Simulation summary

At the DFT (r2SCAN) level, ordered Sc<sub>0.125</sub>Al<sub>0.875</sub>N (Pm, monoclinic) shows a volume of 10.9 Å³/atom.